According to r2SCAN+rVV10, LiCaAlF6 in P-31c has a low-frequency dielectric constant of 6.1. At the r2SCAN+rVV10 level, K₅Sb₄ in C2/m shows a magnetic moment of 0.00 μ_B/atom.